Calculated properties

According to HSE, tungsten replacing hafnium in orthorhombic HfO2 (hafnium oxide) (Pca2_1) (net charge 0, spin quantum number 1, approx. C1 local symmetry) (remark: the electron may be partly the host's own) has a combined contribution of all hafnium atoms to the net spin magnetisation of 0.06 electrons, a combined contribution of all oxygen atoms to the net spin magnetisation of 0.41 electrons and a combined contribution of all tungsten atoms to the net spin magnetisation of 1.53 electrons. At the HSE06 on r²SCAN geometries level, a Zn atom (bonded to 4 O at 1.97 to 2.06 Å) in In-Ga-Zn oxide (amorphous, 4:1:1 metal atomic ratio) (defect-free, melt-quenched sample 6) (remark: such values missed their lab check; a learned potential made the glass) shows a ⁶⁷Zn quadrupole coupling C_Q (eQV_zz/h) of 16.8 MHz. At the DD-PBE0 on HSE06 geometries level, Cd on Ga's site next to interstitial F in wurtzite GaN (P63mc) (charge -1, spin 1/2, about C1 symmetry, nucleus: Ga with 4 N at 1.96 to 2.02 Å and 1 F at 1.99 Å, 2.02 Å from the atom with the most spin) shows a CQ(⁶⁹Ga) of 17.6 MHz and a Voronoi spin population of the atom of -0.004 electrons. According to DD-r²SCAN, Pd on In's site in zinc-blende InP (F-43m) (in its lowest form at each charge) (remark: the spin is unsure) has a ΔV_rel (q = -1, EF = EV) of -12.6 Å^3, a relaxation volume for q = -1, EF at the CBM of -26.6 Å^3, a minimum dE_f/dε over defect orientations for biaxial tensile strain in the (001) plane, q = -1, EF at the VBM of 13 meV/%, an upper bound over defect orientations of the formation energy change per unit tensile biaxial strain in the (001) plane, charge -1, Fermi level at VBM of 70 meV/%, a rate of change of the formation energy with uniaxial-stress tensile strain along [110], q = -1, Fermi energy at the valence band edge, lowest value over orientations of -29 meV/% and a maximum strain derivative of the defect formation energy over orientations, uniaxial tension along [110], charge state -1, Fermi level at the VBM of 41 meV/%. According to PBEsol + Landauer transport, a symmetric Σ7 (321)[-111] tilt grain boundary in NiAl (CsCl structure) decorated with Ru on Ni sites (1.09 at/nm² of solute) (remark: the same calculation in r2SCAN missed its lab check on pure metals' clean boundaries; may not be converged) has a ΔRA relative to the clean boundary of 0.097 fΩ m², a RA product of 0.806 fΩ m², a mean electron reflectance of 45.8 % and a Landauer–Büttiker conductance per unit area of 0.5683 ×10¹⁵ S/m². At the r²SCAN+rVV10 with HSE06 band edges level, platinum replacing arsenic in α-arsenic triselenide (4e Wyckoff site, 3 Se neighbours, mean distance 2.42 Å) shows a ZPL position for hole capture by a center of charge -1 of 1.24 eV, a Franck-Condon shift dFC for capture of a hole by a center of charge -1 of 0.47 eV, an average phonon energy for hole capture in charge state -1 of 10 meV, a lower bound on the electron–phonon coupling strength (Huang–Rhys S) for hole capture at defect charge -1 of 46.0, a classical nonradiative hole-trapping barrier (defect charge -1 before capture) of 0.31 eV and a 300 K emission peak width (FWHM) for capture of a VBM hole by the -1 charge state of 0.37 eV. According to r²SCAN ΔSCF on r²SCAN+rVV10 geometries, a C atom (bonded to 2 H, N and C) of intact adsorbed BuNH2 on hydroxylated m-ZrO2(-111) at a bridging OH coverage of 4.5 nm⁻² (areal coverage of 0.75 per square nanometer) (remark: not checked against measurements; a bond of the surface opens) has a core-level C 1s binding-energy shift (relative to C bonded to 2 H, N and C in gaseous BuNH2) of -0.74 eV, an initial-state part of the C 1s shift (relative to C bonded to 2 H, N and C in gaseous BuNH2) of 0.51 eV and a final-state (screening) part of the C 1s shift (relative to C bonded to 2 H, N and C in gaseous BuNH2) of -1.25 eV. According to LAK on r²SCAN geometries, an O atom (bonded to 2 Ga and 1 Zn; 3.76 Å from the defect) at an O vacancy holding two H (charge +2; as one H on metal and a hydroxyl; the missing O was bonded to 3 Ga; nearest metals Ga at 1.8 Å, Ga at 2.0 Å, Ga at 2.2 Å, Ga at 3.1 Å and Zn at 3.6 Å) in amorphous GaZnO_x (Ga/Zn = 5/1) (remark: such values missed their lab check; a learned potential made the glass; the sign means little, as η is near 1) has a ¹⁷O QCC (C_Q) of -5.07 MHz.